Calculated properties

Compound & Space group & Method & Alloy formation enthalpy from the Cm parent compounds Rb$_{2}$PdSSe and K$_{2}$PdSSe [meV/atom] \\
\hline
K$_7$RbPd$_4$S$_4$Se$_4$ & P1 & PBEsol & 1.145 \\